Within DFT-PBEsol, Pb3ZnSe4 [Amm2] is found to have a V/N of 26.9 Å³/atom.
Within SevenNet-0 (machine-learned potential), ZrPdNiGe [#216] is found to have a V/N of 15.9 Å³/atom.
InGa5BAs7 [#160] was studied in DFT-r2SCAN, where its V/N equals 22.3 Å³/atom.
CaAg2SiSTe3 [#8] was studied in r²SCAN+rVV10, where its V/N equals 28.6 Å³/atom.